Computed values

α-quartz SiO2(0001) with 9.7 geminal silanols per nm², etch step (*O)2SiF2 + HF(g) + MeOH(g) → (*O)SiF3 + *OH + CH3OH(g) (HF breaking the Si-O back bond, with MeOH as the proton's relay), 1.44 nm² cell | rev-vdW-DF2//r2SCAN+rVV10 (remark: not checked against measurements; a better way to the gas may need less) | desorption energy of the gas-phase product 0.47 eV